Simulation summary

compound & space group & functional & mean atoms-in-molecules (AIM) charge on Ba [e] & mean atoms-in-molecules (AIM) charge on Ce [e] & mean atoms-in-molecules (AIM) charge on Mg [e] & mean atoms-in-molecules (AIM) charge on Bi [e] \\
\hline
Ba2CeMg2Bi4 & C2/m, #12 & r2SCAN+rVV10 & 1.29 & 1.46 & 1.48 & -1.75 \\